{"formula": "SnP2O6F2", "sg": "P-3", "xc": "HSE06+D3", "calculated smallest direct gap [eV]": 6.928}
{"formula": "(101)-oriented CaWO4 surface", "sg": "I4_1/a", "case": "9.5 Å film", "xc": "HISS", "calculated smallest direct gap [eV]": 6.839}
{"formula": "(11-20)-oriented ScNbN2 surface", "sg": "P6_3/mmc", "case": "7.6 Å film", "xc": "HISS", "remark": "doubtful: the k-points may have missed a band edge, or a crossing of bands", "calculated smallest direct gap [eV]": 0.246}
{"formula": "RbSrSb", "sg": "P4/nmm", "xc": "HSEsol", "calculated smallest direct gap [eV]": 1.764}